Simulation summary

At the r²SCAN level, Ca2SnBiN [P4/mmm] shows a width of hyperbolic range of 0.00 eV and a mean interband ε2 from 800 to 2500 nm of 32.
According to r2SCAN+rVV10, orthorhombic YCa2Te3 [No. 71] has a width of hyperbolic range of 0.00 eV and a mean interband ε2 from 800 to 2500 nm of 1.3.
According to r2SCAN+rVV10, rhombohedral La8Si3Te4S [No. 166] has a width of hyperbolic range of 0.00 eV and a mean interband ε2 from 800 to 2500 nm of 5.4.
At the r²SCAN level, orthorhombic Au3RuNb12 [No. 47] shows a width of hyperbolic range of 0.00 eV and a mean interband ε2 from 800 to 2500 nm of 73.